Computed values

formula; system; theory; remark; potential energy over the perfect crystal's (at the trajectory's highest frame) [eV]
Sb2Te3; recoiling Sb atom, tetradymite structure, bonded to 6 Te, 140-atom cell at 0 K, at r2SCAN+rVV10's lattice, kicked about 3° off [0001], 53° from pointing at a bonded neighbour, on a line that passes 2.2 Å from the Te atom 4.8 Å ahead, one trajectory after a recoil of 4.38 eV; RPBE on r²SCAN geometries; not checked against measurements; 3.34
Si2N2O; Si recoil, sinoite-type lattice with c < b < a, bonded to 3 N, 1 O, 200-atom cell at 0 K, recoil roughly 3° from anti-parallel to one bond, 68° from a bond to a neighbour, 81° from c, its line 1.6 Å off the N atom 0.7 Å ahead, one trajectory, recoil energy 42.8 eV; DFT (r2SCAN); not checked against measurements; 34.74